Computed values

Crystal & System & Method & Remark & log10(rate/s⁻¹) at T = 100 °C, hydroxyl formation from H bound to metal, lowest-barrier hop, defect charge -1 & log10(rate/s⁻¹) at T = 250 °C, hydroxyl formation from H bound to metal, lowest-barrier hop, defect charge -1 & log10(rate/s⁻¹) at T = 400 °C, hydroxyl formation from H bound to metal, lowest-barrier hop, defect charge -1 \\
\hline
interstitial H in amorphous InGaZnO4 (cooled at 270 K/ps) & mean over sites & HSE06 + transition-state theory with r2SCAN prefactors & a learned potential made the glass; not checked against measurements; only 14 of 32 sites gave a value; in r2SCAN it would probably ionise first at some sites; a larger cell would probably lower r2SCAN's barrier at some sites & -0.1 & 3.7 & 5.9 \\